Computed values

## RbMgPuCl6 (space group P-31c)
r2SCAN+U results
energy above the convex hull: 25 meV/atom
crystallographic density Dx: 3.21 g/cm³

## K₂PbBe₂F₈ (space group R3̄m)
r2SCAN results
B/G ratio: 2.23
speed of longitudinal sound waves: 4.25 km s⁻¹
transverse speed of sound: 2.25 km s⁻¹
Debye-averaged speed of sound: 2.51 km s⁻¹
TD: 316 K
minimum phonon thermal conductivity: 0.87 W/m·K

## Ca3Pd2Sb3 (space group Cmcm)
r2SCAN results
bandgap calculated with spin–orbit coupling (SOC): 0.00 eV

## MgPdAu (space group P6₃/mmc)
r2SCAN results
Pd 4d partial density of states at the Fermi level per eV per Pd atom: 0.19
Au 5d partial density of states at the Fermi level per eV per Au atom: 0.045